Computed values

| formula | system | functional | mean nearest-neighbour distance [angstrom] | slab thickness between the outermost nuclei [angstrom] | minimum atomic pair distance r_min [angstrom] |
|---|---|---|---|---|---|
| zhangpeishanite (BaFCl) | (100) surface, d_slab = 6.5 Å | r2SCAN | 2.738 | 4.497 | 2.505 |